DFT results

| crystal | symmetry | system | theory | result |
|---|---|---|---|---|
| Y₄CuIn | P2₁/m | (001) slab, 8.4 Å film | HISS | DOS within ~0.2 eV of EF 0.509 states/eV per atom |
| Sc₂RuNi | P4/mmm | (110) slab, 9.0 Å film | BEEF-vdW | DOS within ~0.2 eV of EF 0.786 states/eV per atom |
| Co₂Ni | I4₁/amd | (001) slab, 15.5 Å film | GGA-PBEsol | DOS within ~0.2 eV of EF 1.101 states/eV per atom; highest spin moment of any atom 1.900 μ_B |
| VTaC₂ | - | film with its surfaces parallel to the (100) planes, about 13 Å thick, with W for the outermost V | HSEsol | DOS within ~0.2 eV of EF 0.349 states/eV per atom |